Computed values

Calculations on NaLi₃S₄ (space group No. 21) with DFT-r2SCAN (remark: doubtful: the cell and its end members may not have kept one structure) yield a ΔE_mix vs. I4/mmm LiS and I4/mmm NaS of 16.77 meV/atom.
Calculations on Pt₂ZnGa₂ (space group No. 164) with DFT-HSE06 yield a formation energy of -0.7 eV atom⁻¹.
With DFT-r2SCAN, we obtain for a neutral As vacancy (site 4 of 6) in NbMo3As6 (space group Cm) (30-atom cell) an average outward breathing displacement of the defect's nearest neighbours of 0.006 Å and a maximum host-atom displacement of 0.125 Å.
With PET-OMat-S (machine-learned potential), we obtain for a (110)-oriented surface of Pt₄NiAu (space group No. 123) (7.8 Å film) a surface energy of 1.8 J m-2.
With DFT-PBEsol, we obtain for a (100)-oriented surface of strontium dioxide (space group No. 63) (10.3 Å film) a surface energy of 0.4 J m-2.
Calculations on TaGaOBr₂Cl₂ (space group No. 1) with DFT-HSE06 yield a theoretical VBM–CBM gap of 2.3 eV.
Calculations on Cd3ZnSTeSe2 (space group Amm2) with BEEF-vdW yield a formation energy of -0.5 eV atom⁻¹.
Calculations on BaAgIn6 (space group P4/mmm) with DFT-r2SCAN yield a unit cell dimension a of 5.008 Å and a unit-cell parameter c of 8.897 Å.
Calculations on the (110) surface of HfZr3Au2 (space group P4mm) (9.2 Å film) with MGGAC yield a WF of 4.0 eV.
Calculations on a (100)-oriented surface of SnHg₃Se₄ (space group No. 121) (6.3 Å film) with WC yield an E_vac − E_CBM of 4.1 eV.
Calculations on Nb₉Te₁₆Se₂ (space group No. 1) (close pair) with DFT-r2SCAN yield a minimum Se–Se separation of 3.513 Å.
Calculations on barium aluminum sulfide (space group No. 97) with DFT-r2SCAN yield a cell volume per atom of 26 A^3/atom.